{"formula": "interstitial O in amorphous In-Ga-Zn oxide (In:Ga:Zn = 4:1:1)", "case": "at a site where it rests at charge 0 as a peroxide ion, with O bonded to In at 2.22 Å, In at 2.30 Å, In at 2.30 Å, and O bonded to In at 2.16 Å, In at 2.17 Å, Fermi level at the conduction band minimum, against ½O2", "xc": "HSE06", "remark": "a learned potential made the glass; not checked against measurements, and a related check on crystals missed; a single hole may be bound too weakly; one site in one model; includes a lasting rearrangement of the glass", "formation energy at charge -1 [eV]": 0.52}
{"formula": "antiparallel bilayer of PtSe2 on HfS2 midway between AbC AcB and AbC BaC stacking", "case": "stacking listed bottom to top, anions in uppercase, layers strained to a common in-plane lattice constant", "xc": "r2SCAN+rVV10", "remark": "not checked against measurements", "relative stacking energy (AbC AcB set to zero) [meV per unit cell]": 20.76, "interlayer distance between facing atomic planes [Å]": 3.226, "electrostatic potential of the top vacuum region relative to the bottom one [mV]": -29.1}
{"formula": "TiN", "sg": "Fm-3m, no. 225", "case": "step running along the [011] direction on the (100) facet, unreconstructed, monatomic height", "xc": "LDA on rescaled PBEsol geometries", "remark": "not checked against measurements; not resolved from the numerical error", "step-step repulsion strength A (energy per length A/w² at step spacing w) [meV Å]": 939}
{"formula": "ionizing electron–SiF(SH) collision producing SiF + SH⁺ + 2e in the gas phase", "xc": "B2GP-PLYP-D3(BJ)//ωB97X-D3(BJ)", "remark": "not checked against measurements", "reaction threshold energy from thermochemistry at 0 K [eV]": 13.97}
{"formula": "amorphous In-Ga-Zn oxide (In:Ga:Zn = 1:4:1)", "case": "Ga atom (neighbours O at 1.85, 1.89 and 1.89 Å; nearest metal Ga at 2.96 Å; 1.71 Å from the defect) with the most spin in its sphere at an O vacancy (charge +1; the missing O was bonded to 1 In and 2 Ga; nearest metals Ga at 1.7 Å, In at 2.2 Å, Ga at 2.7 Å, In at 3.4 Å and Ga at 3.4 Å)", "xc": "HSE06 on r2SCAN geometries", "remark": "not checked against measurements; a learned potential made the glass; this method's Ga and In couplings were 30 to 70% too small in two measured radicals; the isotropic part lacks core polarization; this form is never the stable one in HSE06", "⁶⁹Ga isotropic hyperfine coupling constant [MHz]": 2437, "principal ⁶⁹Ga hyperfine coupling constant of smallest magnitude [MHz]": 2374, "⁶⁹Ga hyperfine coupling Ayy (intermediate-magnitude principal value) [MHz]": 2379, "⁶⁹Ga hyperfine coupling Azz (largest-magnitude principal value) [MHz]": 2557}
{"formula": "CF3 adsorbed on the Rh(111) surface precovered with 4.0 × 10^14 CO/cm²", "case": "1.01 nm² surface supercell", "xc": "optB88-vdW//rev-vdW-DF2", "remark": "the same calculation in rev-vdW-DF2 missed its lab check on clean surfaces", "energy of formation from HF(g), CH4(g) and H2(g) [eV]": 2.04, "ΔΔE_ads vs. clean surface (positive = weaker binding) [eV]": 0.07}
{"formula": "zinc-blende-type GaN alloyed with Zn and Ti at cation fractions of 4.17% and 4.17%, respectively", "case": "relaxed lattice parameters and positions (zero stress), one Ga44Zn2Ti2N48 SQS, no configurational averaging", "xc": "r2SCAN+rVV10", "Bader charge of Ga (average) [e]": 1.65, "Bader charge of Ti (average) [e]": 2.04, "Bader charge of Zn (average) [e]": 1.11, "Bader charge of N (average) [e]": -1.65}
{"formula": "a-Al2O3 functionalized with OH at 7.2 groups/nm²", "case": "surface Al atom (bonded to 4 O, and to O of the adsorbate; 1.5 Å below the adsorbate-free surface's top heavy atom) beside reacted HCHO (turned into CH3O2 (with OH from the slab, on Al)), adsorbate coverage of 0.90 per nm²", "xc": "r2SCAN ΔSCF on r2SCAN+rVV10 geometries", "remark": "one small patch, and a learned potential made the glass; the surface is metastable, as it has a lower form; other products may be lower", "Al 2p3/2 core-level shift with respect to the substrate line [eV]": 0.45, "Al 2p3/2 initial-state shift vs. the substrate line [eV]": 0.13, "relaxation contribution to the Al 2p3/2 chemical shift with respect to the substrate peak [eV]": 0.32}
{"formula": "(102) Ni2Si surface", "sg": "Pnma, no. 62", "case": "outer planes as cut: Si/Ni/Ni/Ni2 at depths of 0.0/0.2/0.7/1.1 Å, axes: 5.0 × 3.7 × 7.0 Å", "lab value": "Ni2Si (Pnma): work function = 4.94 eV", "xc": "r2SCAN+rVV10//rev-vdW-DF2", "remark": "not checked against measurements", "vacuum work function [eV]": 4.93}
{"formula": "TaN", "sg": "P-6m2, no. 187", "case": "V_N–O complex, O with 6 Ta and 8 N neighbors", "xc": "r2SCAN+rVV10 on rescaled r2SCAN geometries", "remark": "not checked against measurements", "binding energy of interstitial oxygen to the vacancy excluding ZPE (positive for attraction) [eV]": 6.05, "trapping energy of interstitial oxygen at the vacancy (positive if trapping is favourable, including r2SCAN zero-point energy) [eV]": 6.10}
{"formula": "α-quartz SiO2", "sg": "P3221, no. 154", "case": "O_i–P_Si complex, charge +1, C1 symmetry, local vibrational mode: the 2nd highest of 2, shared by the defect's P and O, in a phonon gap", "xc": "r2SCAN", "remark": "its lab check passed, but had no case like this", "ν_harm [cm^-1]": 922, "ω_harm (¹⁶O→¹⁸O at defect O) [cm^-1]": 905, "localized-mode frequency in the harmonic approximation with an O at 1.47 Å from the defect's O labeled as ¹⁸O rather than ¹⁶O [cm^-1]": 904}
{"formula": "overall reaction Ru(CO)4(g) + 6 Al(CH3)3(g) = RuAl6(s) + 4 CO(g) + 18 CH3(g)", "xc": "optB88-vdW//rev-vdW-DF2", "remark": "this method missed its lab check, putting depositions too far uphill", "electronic reaction energy ΔEr [eV]": 32.09, "free energy of reaction, ΔGr, at 200 °C and a partial pressure of 1 bar for each gas [eV]": 21.06, "free energy of reaction, ΔGr, at 300 °C and a partial pressure of 1 bar for each gas [eV]": 19.11, "free energy of reaction, ΔGr, at 400 °C and a partial pressure of 1 bar for each gas [eV]": 17.18}
{"formula": "near-interface H interstitial in the o-Hf0.5Zr0.5O2(100)/a-Al2O3 stack", "case": "site in a-Al2O3 at 2.5 Å from interface no. 2, bound to 1 O in the +1 state and to 2 Al in the -1 state", "xc": "HSE06", "remark": "one site in one model; one charge is only metastable; this method missed its lab check", "(+1/0) charge transition level above the VBM of orthorhombic Hf0.5Zr0.5O2 [eV]": 6.07, "transition level below conduction band of orthorhombic Hf0.5Zr0.5O2 (+1/0) [eV]": -0.50, "+1/0 CTL referenced to the VBM of amorphous Al2O3 [eV]": 5.68, "EC − Et (+1/0, a-Al2O3) [eV]": -0.25}
{"formula": "Cl/NH-terminated β-Si3N4(0001) (6.0 Cl nm⁻², 6.0 NH nm⁻²)", "case": "aniline adsorbed, lateral cell area 1.50 nm², under 10 Pa of gas", "xc": "transition-state theory on ωB97M-V//r2SCAN+rVV10", "remark": "not checked against measurements", "log₁₀ of the equilibrium fractional surface coverage of the undissociated molecule at 250 °C, reactions excluded": -8.7}
{"formula": "Ge", "case": "Ru_Ge", "xc": "DD-RSH-CAM", "remark": "an unsure finite-size correction; this method missed its lab check on levels", "zero-phonon line (ZPL) for hole capture at q = -1 [eV]": 0.53}
{"formula": "Cl at the (11-21)[1-100] symmetric tilt grain boundary in hcp Ru", "case": "on Ru sites, solute coverage 4.77 atoms/nm²", "xc": "PBEsol + Landauer transport", "remark": "the same calculation in r2SCAN missed its lab check on pure metals' clean boundaries; the solute changed the boundary's structure", "segregation-induced change in GB specific resistance [fΩ m²]": 0.238, "area-specific resistance [fΩ m²]": 0.636, "mean electron reflectivity [%]": 49.9, "Landauer–Büttiker conductance per unit area [×10¹⁵ S/m²]": 0.7841}